DFT results

SrIr<sub>2</sub>P<sub>2</sub> (No. 139), under uniaxial strain of -3% in the [110] direction
functional: DFT-r2SCAN
calculated band gap: 0.0 eV

Ti<sub>2</sub>SnPtS<sub>8</sub> (No. 156), (0001)-plane biaxial strain: -2.4%, cell clamped out of plane
functional: rev-vdW-DF2
energy relative to the unstrained cell: 13.98 meV/atom
mean in-plane stress, positive in tension: -4.789 GPa

ZrRh<sub>4</sub>Ga<sub>3</sub> (No. 166), ε<sub>biax</sub> = -1% in the (0001) plane
functional: DFT-PBEsol
volume: 14 Å³ per atom

Ba<sub>4</sub>TiRuO<sub>8</sub> (No. 65), under uniaxial strain of -1% in the [010] direction
functional: DFT (LDA)
calculated band gap: 0.0 eV

CO2 (Pa-3), at 0.5 GPa
functional: HSEsol
remark: doubtful
hole mass (harmonic mean over directions): 4.598 m_e

PrFeSiGe (No. 38), -3% strain along [001], no Poisson relaxation
functional: DFT-PBEsol
density of states within about 0.2 eV of the Fermi level: 1.736 states/eV per atom
spin polarisation near the Fermi level: 70.14 %
largest spin moment on one atom: 1.943 μB
energy relative to the unstrained cell: 9.676 meV/atom
uniaxial stress, positive in tension: -6.389 GPa

La<sub>9</sub>Co<sub>2</sub>NiBi<sub>3</sub> (No. 164), under uniaxial strain of +2.4% in the [1-100] direction
functional: PET-MAD-S 1.6 (machine-learned potential)
volume: 31 Å³ per atom

BaMnAs2O8 (C2/m)
functional: PBE0
magnetic moment: 0.2 μB per atom

Fe<sub>2</sub>Co<sub>3</sub> (No. 156)
functional: DFT-r2SCAN
density of states within about 0.2 eV of the Fermi level: 0.829 states/eV per atom
spin polarisation near the Fermi level: -69.83 %
largest spin moment on one atom: 2.794 μB

fct CoPt, ε<sub>biax</sub> = +4.5% in the (001) plane
functional: DFT-PBEsol
mean in-plane stress, positive in tension: 11.96 GPa

SrPbPBr (No. 25)
functional: r2SCAN+rVV10
onset of strong absorption (10 per μm): 1.815 eV
reflectance at 589 nm: 22.65 %
refractive index at 589 nm: 2.719
extinction coefficient at 589 nm: 0.480
refractive index at 193 nm: 1.226
extinction coefficient at 193 nm: 1.205

Fe<sub>8</sub>Pt (No. 139), FM
functional: DFT-r2SCAN
volume: 12 Å³ per atom

Sc3Hf2TaIr6 (Cmmm)
functional: MACE-MPA-0 (machine-learned potential)
remark: without LO-TO splitting
highest zone-center phonon: 261 cm⁻¹

CrHf<sub>2</sub>NbN<sub>4</sub> (No. 119), in the CrTi<sub>2</sub>NbN<sub>4</sub> lattice
functional: DFT-PBEsol
density of states within about 0.2 eV of the Fermi level: 0.432 states/eV per atom
spin polarisation near the Fermi level: 18.20 %
largest spin moment on one atom: 2.199 μB

C<sub>20</sub>H<sub>10</sub>N<sub>2</sub> (No. 2), at 2 GPa
functional: evGW0@r2SCAN
calculated smallest direct gap: 2.236 eV

ordered SnTe<sub>0.25</sub>S<sub>1.75</sub> (No. 160)
functional: DFT-HSE06
calculated band gap: 0.7 eV

Sc2Te2Se (Immm)
functional: MACE-MPA-0 (machine-learned potential)
bulk modulus: 33 GPa

BaYCu2Pb2 (P-3m1)
functional: DFT-r2SCAN
density of states within about 0.2 eV of the Fermi level: 0.433 states/eV per atom

VNbCo6 (P-6m2)
functional: rVV10
formation energy: -0.2 eV per atom

Al8N4AsP3 (Cm), +2.25% uniaxial strain along [010], other dimensions held
functional: TPSSh
calculated smallest direct gap: 0.706 eV

LaFCl<sub>2</sub> (No. 160), +1.5% strain along [1-100], no Poisson relaxation
functional: HSE06+D3
hole mass (harmonic mean over directions): 1.260 m_e
energy relative to the unstrained cell: 1.600 meV/atom
uniaxial stress, positive in tension: 1.522 GPa

ordered Cd<sub>0.75</sub>Zn<sub>0.25</sub>Se<sub>0.75</sub>Te<sub>0.25</sub> (No. 25)
functional: MN12-SX
calculated band gap: 1.4 eV

cubic double perovskite strontium aluminum niobate, ε<sub>biax</sub> = +2.25% in the (111) plane
functional: HISS
remark: doubtful: the result may have an error that comes from the set-up or the analysis
electron effective mass: 0.89 electron masses

Fe<sub>2</sub>MnPd (No. 225)
functional: SevenNet-l3i5 (machine-learned potential)
volume: 12 Å³ per atom